ωB97M-V//r²SCAN+rVV10 predicts that the reaction Ga* + GeCl4(g) → [1 Ge in Ga's place, with 1 Cl adsorbed]* + GaCl3(g) at a top Ga atom (originally bonded to 3 O) on bare β-Ga2O3(010) (1.37 nm² cell) (remark: not checked against measurements; the surface is metastable, as it has a lower form) has a reaction energy for the conversion step of -1.57 eV.

RPBE//r²SCAN+rVV10 predicts that the reaction Ti* + HfCl4(g) → [1 Hf in Ti's place]* + TiCl4(g) at a top Ti atom (originally bonded to 5 O) on bare rutile TiO2(110) (1.15 nm² cell) (remark: not checked against measurements; sensitive to the slab's thickness) has a reaction energy for the conversion step of 0.28 eV.

r²SCAN+rVV10 predicts that the reaction Mg* + WCl6(g) → [1 W in Mg's place, with 4 Cl adsorbed]* + MgCl2(g) at a top Mg atom (originally bonded to 5 O) on bare (100) facet of MgO (1.41 nm² cell) (remark: not checked against measurements) has a reaction energy for the conversion step of -2.09 eV.

rev-vdW-DF2//r²SCAN+rVV10 predicts that the reaction In* + NbF5(g) → [1 Nb in In's place, with 2 F adsorbed]* + InF3(g) at a top In atom (originally bonded to 5 O) on clean In<sub>2</sub>O<sub>3</sub>(111), bixbyite (D5_3) structure (1.78 nm² cell) (remark: not checked against measurements) has a reaction energy for the conversion step of 0.44 eV.

ωB97M-V//r²SCAN+rVV10 gives the reaction Zn* + NbF5(g) → [1 Nb in Zn's place, with 3 F adsorbed]* + ZnF2(g) at a top Zn atom (originally bonded to 3 O) on ZnO(10-10) (wurtzite, P6_3mc, bare surface) (1.34 nm² cell) (remark: not checked against measurements) a reaction energy for the conversion step of -0.58 eV.

HSE06-D3(BJ)//r²SCAN+rVV10 gives the reaction Hf* + 2 Al(CH3)3(g) → [2 Al in Hf's place, with 2 CH3 adsorbed]* + Hf(CH3)4(g) at a top Hf atom (originally bonded to 6 O) on adsorbate-free m-HfO<sub>2</sub>(-111) (1.31 nm² cell) (remark: not checked against measurements; a state may be metastable) a reaction energy for the conversion step of -0.52 eV.

RPBE//r²SCAN+rVV10 gives the reaction Al* + WF6(g) → [1 W in Al's place, with 3 F adsorbed]* + AlF3(g) at a top Al atom (originally bonded to 3 O) on adsorbate-free amorphous Al<sub>2</sub>O<sub>3</sub> (1.11 nm² cell) (remark: not checked against measurements; one patch of a glass that a learned potential made) a reaction energy for the conversion step of -2.70 eV.

r²SCAN+rVV10 gives the reaction Y* + BBr3(g) → [1 B in Y's place]* + YBr3(g) at a top Y atom (originally bonded to 5 O) on clean Y<sub>2</sub>O<sub>3</sub>(111), bixbyite (D5_3) structure (1.94 nm² cell) (remark: not checked against measurements) a reaction energy for the conversion step of 0.33 eV.

rev-vdW-DF2//r²SCAN+rVV10 predicts that the reaction Ni* + TiCl4(g) → [1 Ti in Ni's place, with 2 Cl adsorbed]* + NiCl2(g) at a top Ni atom (originally bonded to 5 O) on bare (100) facet of NiO (1.38 nm² cell) (remark: not checked against measurements) has a reaction energy for the conversion step of -0.97 eV.

ωB97M-V//r²SCAN+rVV10 predicts that the reaction La* + Al(CH3)3(g) → [1 Al in La's place]* + La(CH3)3(g) at a top La atom (originally bonded to 6 O) on adsorbate-free hexagonal La<sub>2</sub>O<sub>3</sub>(0001) surface (1.20 nm² cell) (remark: not checked against measurements) has a reaction energy for the conversion step of 4.20 eV.

HSE06-D3(BJ)//r²SCAN+rVV10 predicts that the reaction Cu* + SiCl4(g) → [1 Si in Cu's place, with 3 Cl adsorbed]* + CuCl(g) at a top Cu atom (originally bonded to 1 O) on bare Cu2O(111) (1.24 nm² cell) (remark: not checked against measurements) has a reaction energy for the conversion step of -3.84 eV.

rev-vdW-DF2//r²SCAN+rVV10 gives the reaction Cu* + WF6(g) → [1 W in Cu's place, with 4 F adsorbed]* + CuF2(g) at a top Cu atom (originally bonded to 3 O) on bare (111) facet of CuO (1.39 nm² cell) (remark: not checked against measurements; its electronic state is in doubt; r2SCAN+rVV10 distorts this crystal's cell) a reaction energy for the conversion step of 1.43 eV.

ωB97M-V//r²SCAN+rVV10 gives the reaction Sn* + 2 AlCl3(g) → [2 Al in Sn's place, with 2 Cl adsorbed]* + SnCl4(g) at a top Sn atom (originally bonded to 5 O) on clean SnO<sub>2</sub>(110) (rutile) (1.29 nm² cell) (remark: not checked against measurements; sensitive to the slab's thickness; the new atom lies far from the old one's site) a reaction energy for the conversion step of -4.82 eV.